alpha-aluminum(III) oxide, O_i–O_i pair, charge +2, spin 1, about C1 symmetry, nucleus: O with 1 O at 1.31 Å and 1 Al at 1.80 Å, part of the defect, 2.67 Å from the atom with the most spin | r2SCAN on HSE06 geometries | nuclear quadrupole coupling constant of ¹⁷O -15.2 MHz | ∫(ρ↑ − ρ↓) dV over the atom's Voronoi cell 0.336 electrons
the aqueous cleavage of the Si-O bond of Si(OH)F2-OSiH3 (a cluster model of SiO2) by HF with H3PO4, 3 further explicit waters, etchant at 1 mol/L, its parts already together, associative path | ωB97M-V/SMD//B3LYP-D4 (remark: this method missed its lab check; the change with temperature is unreliable) | free energy of activation ΔG_act (80 °C, max. rise from reactants or any prior minimum) 57.6 kJ mol⁻¹ | log10 of the per-bond transition state theory rate in s⁻¹ at 80 °C with 1 M preformed etchant complex 4.3 | free energy of activation ΔG_act (160 °C, max. rise from reactants or any prior minimum) 74.4 kJ mol⁻¹ | log10 of the per-bond transition state theory rate in s⁻¹ at 160 °C with 1 M preformed etchant complex 4.0
InGaZnO4 (indium gallium zinc oxide) (P2/m, #10), O_i, Ga and Zn arranged in rows, +1 charge state, slightly distorted from Cs to C1 symmetry | HSE06 at r2SCAN's lattice | O–O bond length at the defect 1.300 Å
amorphous In-Ga-Zn-O (In:Ga:Zn = 1:3:2), Ga atom (bonded to 4 O; 3.32 Å from the defect) at an O vacancy holding one H (charge +1; as H on metal; the missing O was bonded to 2 Ga and 1 Zn; nearest metals Ga at 1.7 Å, Zn at 1.9 Å, Ga at 2.1 Å, Ga at 2.9 Å and In at 3.5 Å) | HSE06 on r2SCAN geometries (remark: such values missed their lab check; a learned potential made the glass) | C_Q(⁷¹Ga) 17.7 MHz
diamond cubic Si (Fd-3m), Au on Si's site next to B on Si's site, charge 0, spin 1, about C1 symmetry, nucleus: Si with 3 Si at 2.34 to 2.37 Å and 1 Au at 2.49 Å, 4.07 Å from the atom with the most spin | PBEsol on HSE06 geometries (remark: the ground state is unsure; the isotropic part lacks core polarization) | isotropic hyperfine constant a(²⁹Si) -49.1 MHz | anisotropic HF interaction constant b for ²⁹Si (defined by A∥ = a + 2b) -10.9 MHz
dehydrated a-SiO2 surface carrying free OH groups (1.4 per nm²) alongside strained, exposed Si atoms, surface O atom (bonded to Si, and to O of the adsorbate; 0.5 Å below the adsorbate-free surface's top heavy atom) beside adsorbed atomic O, areal coverage of 0.69 per square nanometer | r2SCAN on r2SCAN+rVV10 geometries (remark: one small patch, and a learned potential made the glass; the surface is metastable, as it has a lower form; a bond of the surface opens) | Bader charge on O in the ground state -0.84 e
beta-trisilicon tetranitride, B_Si–H_i pair, total spin moment of 1 μB in the -1 charge state and 0 μB in the -2 charge state, with a metastable structure in the -2 charge state | HISS (remark: one charge is never the lowest (negative U); it has rearranged away from the named sites; the pair isn't bound at some charges; one vibration describes it poorly; such barriers missed their lab check, and real ones can be far lower) | electron capture barrier E_b (classical, CCD, initial charge state q = -1) 0.75 eV | E_b (Marcus), electron capture, q = -1 0.06 eV | Marcus-theory energy barrier to hole capture, initial charge -2 0.38 eV
CaF2 (Fm-3m), cleavage on the (110) plane, fluorite-type structure, with a stepped cut in a cell of 3.84 × 10.87 Å | DFT (r2SCAN) (remark: not checked against measurements) | ideal work of separation to form two relaxed surfaces in the most favorable configuration found with r2SCAN 1.332 J m⁻²
layered hexagonal (held flat) ZnO with Ca on 50% of the cation sites, stress-free, one quasi-random Zn24Ca24O48 cell | HSE06 on r2SCAN+rVV10 geometries (remark: this method missed its lab check) | theoretical bandgap energy (counting any defect levels) 3.43 eV
(43-73) twin boundary in TaN with the WC structure | DFT-PBEsol (remark: not checked against measurements) | W_sep 4.44 J m⁻²
Cu2O(100) model of the Cu native oxide, with 5.6 bridging OH sites per nm², reaction Ru(cymene)(chd) → Ru(cymene)* + chd (with one of the surface's OH pulled off it and onto the Ru in the product's settled form; Ru(cymene)(chd) = (1,3-cyclohexadiene)(p-cymene)ruthenium), supercell area 1.43 nm², p_gas = 10 Pa | transition-state theory on rev-vdW-DF2//r2SCAN+rVV10 (remark: this method missed its lab check on sticking probabilities; a higher saddle may lie on the way; a lower path may exist; crowded by its periodic images; the saddle may be that of another motion; with estimated vibrations) | common logarithm of the net per-site reaction rate in s⁻¹ at 150 °C, competition from other reactions ignored -21.2 | common logarithm of the net per-site reaction rate in s⁻¹ at 250 °C, competition from other reactions ignored -17.7 | common logarithm of the net per-site reaction rate in s⁻¹ at 350 °C, competition from other reactions ignored -15.4 | common logarithm of the net per-site reaction rate in s⁻¹ at 450 °C, competition from other reactions ignored -13.7
a-HfO2 slab with 6.7 surface OH per nm², MoOF4 adsorbed, surface cell area 1.19 nm² | transition-state theory on ωB97M-V//r2SCAN+rVV10 (remark: not checked against measurements; includes a rearrangement of the surface; one patch of a glass that a learned potential made; the adsorbed molecule has a nearly broken bond) | Arrhenius parameter E_a of molecular desorption at 250 °C 2.22 eV | log10[k_des,mol (s⁻¹)] at 150 °C -8.6 | log10[k_des,mol (s⁻¹)] at 250 °C -3.5 | log10[k_des,mol (s⁻¹)] at 350 °C -0.1 | log10[k_des,mol (s⁻¹)] at 450 °C 2.4
O interstitial at the asymmetric Σ23 (5 -14 3)/(-5 -13 6) grain boundary in bcc Mo (40.5° misorientation), number 63 of 86 candidate sites, most stable first, ranked by a machine-learned force field, solute areal density 0.66 nm⁻² | PBEsol + Landauer transport (remark: the same calculation in r2SCAN missed its lab check on pure metals' clean boundaries; it moved off that site as it relaxed) | segregation-induced change in GB specific resistance 0.077 fΩ m² | areal resistance 0.969 fΩ m² | ⟨R⟩ for electrons impinging from the (5 -14 3) grain 55.1 % | ⟨R⟩ for electrons impinging from the (-5 -13 6) grain 54.6 % | Landauer conductance per unit cross-sectional area 0.5666 ×10¹⁵ S/m²
beta-gallium sesquioxide, C_O–Mg_Ga pair, charge +2, at a 6-fold site of Ga and a 3-fold site of O, C1 symmetry, local vibrational mode: the highest of 2, mainly a stretch of O-C | DFT (r2SCAN) (remark: its lab check passed, but had no case like this) | Δω_harm (¹²C→¹³C at defect C) -28.1 cm^-1 | harmonic isotopic shift on replacing ¹⁶O with ¹⁸O at a site 1.38 Å from the defect's C -16.1 cm^-1
PtSi (Pnma), (102) surface, outer planes as cut: Si/Pt/Si2/Pt at depths of 0.0/0.1/0.4/0.7 Å, axes: 5.7 × 3.6 × 6.0 Å | optB88-vdW//rev-vdW-DF2 (remark: not checked against measurements) | electron work function 4.97 eV [observed: PtSi (Pnma): work function = 4.97 eV]
amorphous In-Ga-Zn-O (In:Ga:Zn = 2:1:3), O atom (bonded to 2 In and 1 Ga; 3.92 Å from the defect) at interstitial H (charge -1; as a hydroxyl; nearest metals Zn at 2.4 Å, Ga at 2.5 Å, In at 2.7 Å, In at 2.7 Å and In at 2.7 Å) | DFT (r2SCAN) (remark: not checked against measurements; a learned potential made the glass; metals trap two of the electrons, and in HSE06 such forms are almost never as stable as charge +1; includes a lasting rearrangement of the glass; without the cell's charged background, about 0.2 eV higher per unit of positive charge; with the core hole its sign may differ) | ΔE_B(O 1s, initial state) with respect to the pristine-film O average -0.48 eV | O 1s binding energy shift without final-state effects, relative to the same atom in the absence of the defect -0.11 eV
bare TiN(100), reaction Si2Cl6 → SiCl3* + SiCl3* (dissociative adsorption; SiCl3 = trichlorosilyl), 1.16 nm² cell | RPBE//r2SCAN+rVV10 (remark: not checked against measurements) | binding energy before reaction (negative if bound) -0.46 eV | E_rxn (product vs. separated reactants) -0.45 eV | reaction energy at the most stable site found, from separated reactants to product -1.27 eV
the reaction Ru(acac)(CO)2* → Ru(CO)2* + acac* on Ru(0001), acac: acetylacetonate | rev-vdW-DF2 (remark: this method puts whole depositions too far uphill) | ΔE_rxn (species adsorbed separately) 0.09 eV
otherwise hydrogen-terminated 4H-SiC(000-1) surface with steps one bilayer high, reaction SiHCl3(g) → SiCl3* + H* (dissociative adsorption; SiCl3 goes to the C atom and H to the Si atom) at an atom of a step's edge and the lower terrace's nearest (bare Si and bare C), 2.62 nm² supercell | RPBE//r2SCAN+rVV10 (remark: not checked against measurements) | binding energy before reaction (negative if bound) 0.39 eV | E_rxn (product vs. separated reactants) -0.57 eV | reaction energy at the most stable site found, from separated reactants to product -2.52 eV
CaAl4 (I4/mmm, #139) | RPBE (remark: not checked against measurements) | Fermi surface area (both spin channels included) 16.5 Å⁻² | Fermi velocity averaged over the Fermi surface 8.24 ×10⁵ m/s | DOS at E_F 0.310 states/(eV atom)
tetragonal lead(II) titanate, Na_Ti, atoms exchanged with reservoirs of the pure elements | r2SCAN with HSE06 band edges (remark: not checked against measurements) | defect formation enthalpy with the Fermi energy at midgap 5.67 eV | thermodynamically stable charge state at E_F = E_VBM + E_g/2 -3 e
Mo3CoB3 (Cmcm), r2SCAN structure, axes a < b < c | PBEsol + Boltzmann transport with a constant relaxation time (remark: the same calculation in r2SCAN missed its lab check on Hall coefficients for a constant mean free path; a component's sign depends on the scattering that is assumed) | normal Hall coefficient at 295 K (low field along a, negative for n-type conduction) 3.61 ×10⁻¹⁰ m³/C | ordinary R_H (B ∥ b, B → 0, 295 K) -0.874 ×10⁻¹⁰ m³/C | R_H (ordinary, B → 0, B ∥ c, T = 295 K, negative if electron-like) -5.83 ×10⁻¹⁰ m³/C | ordinary R_H at 295 K (low-field limit, directional average, negative if electron-like) -1.03 ×10⁻¹⁰ m³/C
Mo3Al8 (C2/m, #12), structure optimized with r2SCAN, axes chosen so that c > a > b | PBEsol + Boltzmann transport with a constant mean free path (remark: the same calculation in r2SCAN missed its lab check; its Fermi surface is small, so slight doping could change this greatly; it has a gap, or nearly one, in some functional, so may be no metal) | effective carrier density derived from the magnitude of the averaged Hall coefficient at 295 K 0.0915 ×10²² cm⁻³ | Hall mobility at 295 K divided by the mean free path in nm 1.64 cm²/(V s)
amorphous In-Ga-Zn-O (In:Ga:Zn = 4:2:3), O atom (bonded to 1 In, 1 Ga and 1 Zn; 2.92 Å from the defect) at interstitial H (charge +1; as a hydroxyl; nearest metals Zn at 2.3 Å, Zn at 2.4 Å, In at 2.7 Å, In at 2.8 Å and Ga at 2.9 Å) | DFT (r2SCAN) (remark: such values missed their lab check; a learned potential made the glass; the structure isn't a minimum in HSE06; includes a lasting rearrangement of the glass) | ¹⁷O NMR quadrupolar coupling parameter C_Q 5.31 MHz | quadrupolar asymmetry 0.52
CH3NH_ads → CH3_ads + NH_ads on ScSi(010) (Sc/Si-term., c < a < b) | harmonic transition-state theory on rev-vdW-DF2 (remark: this method missed its lab check on barriers) | log10(k_1/s⁻¹), forward step, T = 200 °C -4.6 | log10(k_1/s⁻¹), forward step, T = 300 °C -1.4 | log10(k_1/s⁻¹), forward step, T = 400 °C 0.8
Zn-Sn co-doped wurtzite GaN with 12.5% Zn and 12.5% Sn on the cation sites, zero stress, one Ga36Zn6Sn6N48 special quasirandom structure (SQS), single-domain | DFT (r2SCAN) (remark: not checked against measurements) | piezoelectric stress constant e33 0.85 C/m² | piezoelectric stress constant e31 -0.46 C/m² | piezoelectric stress constant e15 -0.30 C/m² | effective piezoelectric stress coefficient e31,f of a clamped film -0.69 C/m²
Ge (germanium), V_Ge, at the measured lattice, charge -3, spin 1/2, about C1 symmetry, nucleus: Ge with 4 Ge at 2.45 to 2.49 Å, 4.31 Å from the atom with the most spin | DD-PBE0 on HSE06 geometries (remark: probably depends on the cell's size; sensitive to the k-mesh) | ∫(ρ↑ − ρ↓) dV over the atom's Voronoi cell 0.033 electrons
gas-phase reaction Ti(N(CH3)2)2Cl2 → Ti(N(CH3)2)Cl2 + N(CH3)2 | a collision-limit estimate on ωB97M(2)//PBE0-D3(BJ) with Lindemann falloff (remark: not checked against measurements) | upper bound on the rate constant as log10(k/s⁻¹), 300 °C, 100 Pa N2 -10.0
free pair of neutral indium and osmium atoms, lowest electronic state found, relative to the separated-atom limit | scalar-relativistic CCSD(T) (remark: not checked against measurements) | interaction energy at a separation of 0.9 Å 455.0 eV | interaction energy at a separation of 1 Å 286.6 eV
Sn adatom on free-standing monolayer 2H-WSe2 | rev-vdW-DF2 (remark: not checked against measurements) | binding energy of the free neutral atom to the sheet (positive if bound) 0.98 eV
amorphous Ga-Zn-O with Ga:Zn = 2:1, O atom (bonded to 2 Ga and 1 Zn; 2.86 Å from the defect) at an O vacancy holding one H (charge +1; as H on metal; the missing O was bonded to 3 Ga; nearest metals Ga at 1.8 Å, Ga at 2.0 Å, Ga at 2.3 Å, Ga at 3.3 Å and Zn at 3.4 Å) | DFT (r2SCAN) (remark: such values missed their lab check; a learned potential made the glass) | ¹⁷O NMR quadrupolar coupling parameter C_Q 5.59 MHz | quadrupolar asymmetry 0.86
conversion of HF and Si(OH)3(SnH3) to SiF(OH)3 and SnH4 in an aqueous medium, undissociated solutes at 1 mol L⁻¹ in pure water, no explicit solvent molecules | r2SCAN-D4/SMD//B3LYP-D4 (remark: checked against only a few measurements; the continuum hydrates HF too weakly) | change in Gibbs energy on reaction at 25 °C -141.4 kJ mol⁻¹